Computed values

Q: What does PBEsol on rescaled r²SCAN geometries give for a free-standing 1.75 nm thick (0001) film of MoP (space group P-6m2) (11 atomic layers, both faces Mo-terminated, with 5.5 O atoms/nm² adsorbed in an ordered layer on the top face, 300 K, current along [1-100]) (remark: not checked against measurements)?
A: The ballistic conductance normalised to width is 12.6 G₀/nm, the area-normalized ballistic conductance is 0.562 ×10¹⁵ S/m², the ratio of ballistic conductance per cross-sectional area to that of the bulk is 0.907, the σ/σ_bulk in the constant relaxation time approximation with τ = τ_bulk is 0.572 and the ballistic conductance normalized to the clean-film value in the same crystallographic direction is 0.889.